First-principles data

When Au5In4Ge (P1) is calculated with r2SCAN (remark: metallic, and in good metals electrons carry most of the heat), the ratio of bulk modulus to shear modulus is 4.98, the v_l is 2.84 km s⁻¹, the transverse sound velocity is 1.13 km s⁻¹, the v_m is 1.28 km s⁻¹, the Θ_D is 138 K and the minimum lattice thermal conductivity κ_min is 0.37 W/m·K.

We ran r2SCAN on spinel CdGa2O4 (Fd-3m) and found that its O 2p orbital occupancy per atom is 5.0 and its O 2p-band center vs. VBM (occupied states) is -2.16 eV.

When TiVS3 (R-3) is calculated with r2SCAN, the bulk modulus B_0 is 92 GPa.

We ran r²SCAN+rVV10 on ordered Hf0.75Zr0.25Bi (Pmmn) and found that its Hf 5d orbital occupancy per atom is 3.0, its band center ε_5d − E_F of occupied Hf states is -1.66 eV, its Zr 4d orbital occupancy per atom is 3.1, its band center ε_4d − E_F of occupied Zr states is -1.57 eV, its Bi 6s orbital occupancy per atom is 1.7 and its band center ε_6s − E_F of occupied Bi states is -10.82 eV.

When LaPtZnGe2 (P4/nmm) is calculated with r2SCAN, the V/N is 19.7 Å³/atom.

We ran r2SCAN on La3Ga4Al2 (C2/m) and found that its colour parameter L* is 73, its a* is 2, its b* (CIELAB color) is -3 and its chroma C* is 4.

When trirutile-type MgTa2O6 is calculated with r2SCAN, the n-type DOS effective mass is 4.7 m0, the conduction-band effective DOS at 300 K is 2.6e+20 cm⁻³, the CB1–CB2 separation is 0.40 eV, the effective hole mass is 2.0 m0, the m_h* (DOS) is 2.0 m0 and the valence-band effective DOS at 300 K is 7e+19 cm⁻³.

We ran r²SCAN+U on ordered Ba0.5Sr0.5Cu2V2O8 (I-42d) and found that its V/N is 12.6 Å³/atom.

When Cs5Cd2Tl11 (Amm2) is calculated with r2SCAN, the stiffness coefficient c11 is 33.3 GPa, the stiffness coefficient c12 is 5.6 GPa, the stiffness coefficient c13 is 7.5 GPa, the stiffness coefficient c22 is 25.6 GPa, the stiffness coefficient c23 is 8.2 GPa and the stiffness coefficient c33 is 19.5 GPa.

When Ca2MgAl3 (R-3m) is calculated with r2SCAN, the bare plasma frequency ω_pl is 5.84 eV, the Fermi-surface rms average of v_F is 7.83 ×10⁵ m/s, the product of electrical resistivity ρ and carrier mean free path λ is 11.7 ×10⁻¹⁶ Ω m², the minimum unscreened plasma frequency is 4.81 eV, the largest intraband plasma frequency is 6.29 eV and the resistivity × MFP along the best axis is 10.5 ×10⁻¹⁶ Ω m².

When LaMg2PtSi (I4mm) is calculated with r2SCAN, the mean net atomic charge of La from Bader analysis is 1.58 e, the mean net atomic charge of Mg from Bader analysis is 1.50 e, the mean net atomic charge of Pt from Bader analysis is -2.74 e and the mean net atomic charge of Si from Bader analysis is -1.83 e.

When CaCu6Sb2 (P4/mmm) is calculated with r2SCAN, the partial DOS of Ca 3d states at E_F per eV and Ca atom is 0.23, the partial DOS of Cu 3d states at E_F per eV and Cu atom is 0.10, the partial DOS of Sb 5s states at E_F per eV and Sb atom is 0.032 and the partial DOS of Sb 5p states at E_F per eV and Sb atom is 0.45.